DFT results

[PBE] rhombohedral TaHfC2 (R-3m): crystal density = 13.44 g/cm3, average nearest-neighbor distance ⟨dNN⟩ = 2.268 angstrom, a = 3.224 angstrom, length of lattice vector c = 31.59 angstrom, Hf-site bond length averaged over the 6 nearest neighbours = 2.308 angstrom; vs experiment: Ta0.5Hf0.5C (alloy, rock salt, Fm-3m): density = 13.6 g/cm³ (X-ray diffraction)